crystal	space group	system	theory	direction-averaged surface stress (tensile positive) [N/m]
MgZr2N	R-3m	(10-14) surface plane, Zr termination above MgN	r2SCAN	1.4
CdZnO2	Pna2_1	(010) surface plane, O termination above CdZn	r2SCAN	-0.5
TiMnIrGe	F-43m	(100) surface plane, a half-occupied layer of MnIr termination above TiGe	r2SCAN	3.2
HfCu2P2	P-3m1	(10-12) surface plane, P termination above Cu	r2SCAN	-0.3
Mg2RhPt	Fm-3m	(110) surface plane, Mg2RhPt termination above Mg2RhPt	r2SCAN	1.4
DyNiSb2	P4/nmm	(101) surface plane, Sb termination above NiSb	r2SCAN	1.8
HgGaSbTe	R3m	(11-20) surface plane, HgGaSbTe termination above HgGaSbTe	r²SCAN+rVV10	0.6
ZrTi2N4	Cmcm	(100) surface plane, ZrTi2N4 termination above ZrTi2N4	r2SCAN	0.1
BaPt2Si2	C2/c	(110) surface, ending in Ba over Si	r2SCAN	0.1
Ag4MnSb2S6	P21/c	(001) surface, ending in S over Sb	r2SCAN	0.1
Ni2W(CN)8	I4/mcm	(101) surface, ending in C over C (out of CN), N (out of CN) and N	r2SCAN	-0.1
C12H8FeN10	C2/m	(001) surface plane, H termination above N	r²SCAN+rVV10	0.1
Ca2RhZn3	R-3m	(10-11) surface, ending in half a plane of Zn over Ca	r2SCAN	1.9
AgBSe2	P-1	(01-1) surface, ending in Se over B and Ag	r²SCAN+rVV10	0.1
full-Heusler Pd2TiSn	-	(100) surface plane, a half-occupied layer of Pd termination above TiSn	r2SCAN	2.2
LaNi2Rh3	P6/mmm	(0001) surface plane, a half-occupied layer of LaNi2 termination above 3 Rh	r2SCAN	1.7
Sc2Se3	Fddd	(103) surface, ending in Sc2Se3 over Sc2Se3	r2SCAN	0.9
BaTeSe3	Pnma	(100) surface, ending in Te over 3 Se	r²SCAN+rVV10	0.2
A15 vanadium-gallium	-	(100) surface plane, a half-occupied layer of V termination above V2Ga	r2SCAN	1.8
Ba2Nb6O15(TeO3)2	C2/m	(001) surface plane, a half-occupied layer of O termination above Ba	r2SCAN	-1.1
RuZn3	I4/mmm	(001) surface plane, a half-occupied layer of Zn termination above Zn	r2SCAN	1.1
MgHfN2	I4_1/amd	(101) surface plane, MgN termination above HfN	r2SCAN	-0.5
Zr5TiZn4	P4/mmm	(101) surface plane, ZrZn termination above ZrZn and ZrTi	r2SCAN	2.3
La2MgPd2	P4/mbm	(110) surface plane, a half-occupied layer of Mg termination above La	r2SCAN	0.7
TbNi2B2	C2/c	(101) surface plane, NiB termination above Tb	r2SCAN	1.7
AgTaO3 (silver tantalate)	P4/mbm	(100) surface plane, O termination above AgTaO	r2SCAN	3.2
NiSi3P4	I-42m	(102) surface, ending in NiSi3P4 over NiSi3P4	r2SCAN	0.9
L10 NiCu	-	(101) surface plane, NiCu termination above NiCu	r2SCAN	2.0
SrCaTe2	R-3m	(10-17) surface, ending in half a plane of Sr over Te	r²SCAN+rVV10	0.2
Sr3GeO	Pnma	(110) surface, ending in half a plane of Sr4Ge2 over Sr	r²SCAN+rVV10	0.3
EuCu	Pnma	(101) surface plane, Eu termination above Eu and Cu	r2SCAN	0.8
BaIr2In9	P6/mmm	(10-10) surface plane, a half-occupied layer of BaIn termination above 2 In	r2SCAN	0.5